Calculated properties

Experiment gives Sb2Se3 (Pnma) an electron affinity of 4.15 eV.
Task: estimate the rev-vdW-DF2 result for an ultrathin sheet of orthorhombic Sb$_2$Se$_3$ in Pnma (1L).
Answer: electron affinity χ 4.60 eV

Q: What does HISS+SOC give for an ultrathin sheet of CdI$_2$ in P$\bar{3}$m1 (N = 2 layers)?
A: The electron affinity χ is 3.58 eV.

Q: What does hybrid DFT (HSE06) give for the (001) surface of RhSbS in P213 (6.0 Å film)?
A: The electron affinity χ is 4.33 eV.

Q: What does DFT (r2SCAN) give for Ca$_2$MgO$_3$(11$\bar{2}$0) in P$\bar{3}$m1 (8.1 Å thick)?
A: The electron affinity χ is 1.25 eV.

Q: What does HISS give for the (100) surface of Li5CuO4 in P-1 (13.2 Å film)?
A: The electron affinity χ is 2.59 eV.

Q: What does DFT (r2SCAN) give for a (110) film of ZrO2 (about 7 Å thick)?
A: The electron affinity χ is 1.90 eV.

Q: What does rev-vdW-DF2 give for MgZn$_2$S$_2$Se(1 0 0) in Imm2 (9.7 Å thick)?
A: The electron affinity χ is 3.85 eV.

Task: estimate the DFT (LDA) result for a sheet of Ga2TeSe in P3m1 (2 layers) (remark: doubtful).
Answer: electron affinity χ 3.94 eV

Q: What does r2SCAN+SOC give for Ta$_4$SiSe$_8$(0 0 1) in F$\bar{4}$3m (10.3 Å thick)?
A: The electron affinity χ is 4.17 eV.

Task: estimate the mBEEF result for an ultrathin sheet of PbGe$_2$Br$_6$ in C2/m (1L).
Answer: electron affinity χ 4.20 eV

Q: What does r2SCAN+rVV10 give for HgZn$_4$Te$_5$(0 1 0) in Imm2 (10.9 Å thick)?
A: The electron affinity χ is 3.64 eV.

Task: estimate the GAM result for α-CuAlBr$_4$(1 0 1) (10.0 Å thick).
Answer: electron affinity χ 3.14 eV

Task: estimate the DFT (PBEsol) result for the (11-20) surface of RaSnF6 in R-3 (11.3 Å film).
Answer: electron affinity χ 4.02 eV

Task: estimate the MS1 result for clinopyroxene NaFeGe$_2$O$_6$(0 0 1) (7.9 Å thick) (remark: not the ground state).
Answer: electron affinity χ 6.30 eV

Task: estimate the PBEsol+D3(BJ) result for HgSnS(0 1 0) in P2$_1$/m (6.0 Å thick) (remark: doubtful).
Answer: electron affinity χ 4.03 eV

Q: What does hybrid DFT (HSE06) give for AuAsO$_3$(1 0 0) in C2/m (7.3 Å thick)?
A: The electron affinity χ is 5.27 eV.

Q: What does DFT (PBEsol) give for Tl$_2$ReCl$_2$Br$_4$(0 0 1) in C2/m (17.7 Å thick) (remark: not the ground state)?
A: The electron affinity χ is 4.97 eV.

Q: What does hybrid DFT (HSE06) give for IrBiO$_4$(0 0 1) in P2$_1$/c (3.7 Å thick)?
A: The electron affinity χ is 4.38 eV.

Q: What does DFT (r2SCAN) give for Mg$_2$V$_3$O$_8$(1 0 0) in C2/m (9.8 Å thick)?
A: The electron affinity χ is 3.04 eV.

Task: estimate the HSE06+D3 result for a sheet of WSTe in R3m (1 layer) (remark: doubtful).
Answer: electron affinity χ 4.28 eV

Q: What does sX-LDA give for a (110) slab of cubic Fr2NaAlCl6 in Fm-3m, #225 (t_film = 10.9 Å)?
A: The electron affinity χ is 2.93 eV.

Task: estimate the sX-LDA result for the (010) surface of MgHgS2 in Cm (8.2 Å film).
Answer: electron affinity χ 4.34 eV

Task: estimate the hybrid DFT (HSE06) result for CaTiF$_6$(1 0 0) in C2/m (12.3 Å thick).
Answer: electron affinity χ 4.01 eV

Q: What does optB88-vdW give for the (11-20) surface of CaZnSbH in R-3m (6.5 Å film)?
A: The electron affinity χ is 3.20 eV.

Q: What does rVV10 give for an ultrathin sheet of PtS$_2$Cl$_2$ in C2/m (N = 3 layers)?
A: The electron affinity χ is 6.27 eV.

Task: estimate the hybrid DFT (HSE06) result for chalcopyrite-ordered InGaAs$_2$(1 1 0) (6.2 Å thick).
Answer: electron affinity χ 4.38 eV

Task: estimate the rVV10 result for an ultrathin sheet of Zr$_2$SSe$_3$ in Pmn2$_1$ (N = 4 layers) (remark: doubtful).
Answer: electron affinity χ 5.30 eV

Q: What does DFT (LDA) give for a sheet of WMoS3Se in P2/m (1 layer) (remark: doubtful)?
A: The electron affinity χ is 3.79 eV.

Task: estimate the DFT (PBEsol) result for the (100) surface of Ca2Hf3O8 in C2/m (15.7 Å film) (remark: doubtful: two programs disagree under PBEsol).
Answer: electron affinity χ 1.06 eV

Q: What does HSE06+D3(BJ) give for an ultrathin sheet of AsP$_3$ in Cm (1L) (remark: doubtful)?
A: The electron affinity χ is 4.05 eV.

Q: What does HSEsol+SOC give for a (10$\bar{1}$1) surface slab of ZrGe$_2$O$_6$ (approximately 12 Å thick, indexed in the ordered unit cell, with S on the outermost O sites)?
A: The electron affinity χ is 3.47 eV.

Task: estimate the SCAN+rVV10 result for the (11-20) surface of AgBr3 in R-3m (6.3 Å film).
Answer: electron affinity χ 5.51 eV